{"compound": "Ba5Si2N6", "space_group": "P212121", "system": "(010) surface, ending in Ba over Ba, N and N, from the bulk band edges", "method": "DFT-r2SCAN", "remark": "The ionisation energy lies outside the usual range, so it may be wrong", "electron affinity [eV]": -0.35}